Within DFT (LDA), Na_Rb in rock salt RbH (substituted fraction x = 1/27) (remark: doubtful: it includes the strain energy of another functional's geometry) is found to have a substitution energy E_sub of 0.47 eV.
Within SevenNet-0 (machine-learned potential), Ti substituting for Hf in a sheet of HfSe2 (1 in 12) is found to have a substitution energy E_sub of 0.76 eV.
Within PET-OMat-S (machine-learned potential), Cl_S (next to 3 Ta) in hexagonal TaWS4 (space group P-6m2) (substituted fraction x = 1/16) (remark: doubtful: it includes the strain energy of another functional's geometry) is found to have a substitution energy E_sub of -0.74 eV.
As_P in zinc blende AlP (space group F-43m) (substituted fraction x = 1/27) was studied in DFT-PBE, where its substitution energy E_sub equals 0.36 eV.
Within DFT-r2SCAN, Hg_Al in trigonal In2Ga3AlAs6 (space group P3m1) (substituted fraction x = 1/4) is found to have a substitution energy E_sub of 2.01 eV.
Ta substituting for Nb in A15 Nb3Pt (space group Pm-3n) (1 in 24) was studied in DFT-PBEsol, where its substitution energy E_sub equals -0.01 eV.
Within r2SCAN+rVV10, P_S (site 4 of 4) in 6R-TaS2 (substituted fraction x = 1/16) is found to have a substitution energy E_sub of 2.09 eV.
Within PBE+D3(BJ), Sn substituting for Sb in Al3As2Sb (space group Imm2) (1 in 5) (remark: doubtful: it includes the strain energy of another functional's geometry) is found to have a substitution energy E_sub of 1.27 eV.
Within SevenNet-l3i5 (machine-learned potential), Sb_Sn in rhombohedral Mg2SnGeO6 (space group R3) (substituted fraction x = 1/4) is found to have a substitution energy E_sub of 1.07 eV.
Pb_Li (9-fold site) in hexagonal Li3Sb (space group P63/mmc) (substituted fraction x = 1/18) was studied in WC, where its substitution energy E_sub equals 1.82 eV.
A vanadium substitutional on Se in trigonal K3NaSe2O8 (substituted fraction x = 1/6) was studied in DFT-r2SCAN, where its substitution energy E_sub equals -3.90 eV.
Within PET-MAD-S 1.6 (machine-learned potential), As_Se (site 3 of 3) in trigonal Hf2Se3Te (space group P3m1) (substituted fraction x = 1/12) (remark: doubtful: it includes the strain energy of another functional's geometry) is found to have a substitution energy E_sub of 2.00 eV.
Within SevenNet-l3i5 (machine-learned potential), P_Si (site 2 of 3) in tetragonal Si5C (space group I-4m2) (substituted fraction x = 1/45) (remark: doubtful: it relaxed to a cell whose proportions differ from the given one's by over 8%) is found to have a substitution energy E_sub of -0.25 eV.
Within DFT-PBE, N substituting for O (next to 2 Hf) in HfZrO4 (space group P-4m2) (1 in 16) is found to have a substitution energy E_sub of 5.52 eV.
Pb_Sr in tetragonal BaSrTi2O6 (space group P4mm) (substituted fraction x = 1/4) was studied in MACE-MPA-0 (machine-learned potential), where its substitution energy E_sub equals 4.15 eV.
Within PET-MAD-S 1.6 (machine-learned potential), Sn_Bi (next to 6 Se) in laitakarite (Bi4Se3) (substituted fraction x = 1/16) (remark: doubtful: it includes the strain energy of another functional's geometry) is found to have a substitution energy E_sub of -0.28 eV.
Pb substituting for Li (site 2 of 2) in Li2CdSiGe2 (space group R3m) (1 in 8) was studied in optB88-vdW (remark: doubtful: it includes the strain energy of another functional's geometry), where its substitution energy E_sub equals 2.01 eV.
Within DFT-PBEsol, Zn substituting for Al (next to 8 Al and 4 Mg) in MgAl3 (space group Cmmm) (1 in 24) is found to have a substitution energy E_sub of 0.05 eV.
Sn_Ga (site 1 of 2) in trigonal In2GaN3 (space group P3m1) (substituted fraction x = 1/6) was studied in PET-OMat-S+D3(BJ) (machine-learned potential), where its substitution energy E_sub equals 0.99 eV.
O_N in layered hexagonal ScN (substituted fraction x = 1/16) was studied in SevenNet-l3i5 (machine-learned potential), where its substitution energy E_sub equals -3.16 eV.
P substituting for S in wurtzite ZnS (space group P63mc) (1 in 18) was studied in DFT-PBEsol, where its substitution energy E_sub equals 2.47 eV.
Within SCAN, Hf_Ti (site 1 of 2) in monoclinic Ti3NbSi8 (space group Cm) (substituted fraction x = 1/6) (remark: doubtful: it includes the strain energy of another functional's geometry) is found to have a substitution energy E_sub of 0.22 eV.
Within SCAN, In_Cd in tetragonal CdS (space group I4/mmm) (+3% biaxial strain in the (001) plane, 1/16 doping) (remark: doubtful: it includes the strain energy of another functional's geometry) is found to have a substitution energy E_sub of -0.01 eV.
Nb_Zr in hexagonal HfZr (space group P-6m2) (-3% biaxial strain in the (0001) plane, 1/18 doping) was studied in DFT (LDA) (remark: doubtful: it includes the strain energy of another functional's geometry), where its substitution energy E_sub equals 0.48 eV.